Computed values

* ZrSb (P213): r²SCAN total magnetic moment per atom 0.0 Bohr magnetons per atom
* Ge1 Si1 Ti1 (Fdd2, orthorhombic): r²SCAN volumetric mass density 5.53 g/cc, signed distance to the hull of all other phases (positive above) 97 meV per atom, cohesive energy (E_coh) 4.84 eV atom⁻¹, total density of states (TDOS) at EF 0.35 per eV per atom
* cesium tin oxide (Cs2SnO2) (P21/m, monoclinic), (20-1) facet: vdW-DF-cx γ_surf 0.3 J m-2
* Sc-Co-Cu compound Sc2Co3Cu (R-3m, rhombohedral): r²SCAN calculated energy band gap 0.0 eV
* zinc beryllium sulfide (ZnBeS2) (R3m, rhombohedral): an optimally tuned hybrid (PBE-based, with a spin-orbit correction) calculated energy difference ΔEg between the smallest direct and fundamental band gaps using the optimally tuned (OT) hybrid 0.71 eV
* Co1 Ge1 Te1 (Pbca, orthorhombic): r²SCAN calculated energy band gap 0.2 eV; vs observed: band gap 0.6 eV (orthorhombic, approximate)
* (110) Cl2 I2 Rb2 Yb1 surface (I4/mmm, tetragonal): r²SCAN+rVV10 (remark: may be polar) γ_surf 0.5 J m-2
* Ge1 La1 Si1 (I41md, tetragonal): PBEsol cell volume per atom 22 Å3/atom
* cesium zinc scandium telluride (CsZnScTe3) (Cmcm, orthorhombic): r²SCAN+rVV10 volumetric mass density 5.18 g/cc, signed distance to the hull of all other phases (positive above) -25 meV per atom, cohesive energy (E_coh) 3.56 eV atom⁻¹
* 2H-SiC with a thickness of 7 µm and a doping density of 1 × 10¹⁶ cm⁻³: VASP (mBJ) breakdown voltage (BV) 882 V, impact ionization (II) threshold for holes 4.67 eV
* samarium platinum silicide (SmPt2Si2) (P4/nmm, tetragonal): r²SCAN ΔEf -1.2 eV atom⁻¹
* HfTa2BeB5 (C2): r²SCAN total magnetic moment per atom 0.0 Bohr magnetons per atom